HSE06+D3 gives krypton in P6_3/mmc, no. 194 (+1% uniaxial strain along [1-100]) (remark: without LO-TO splitting) a highest zone-center phonon of 39 cm-1.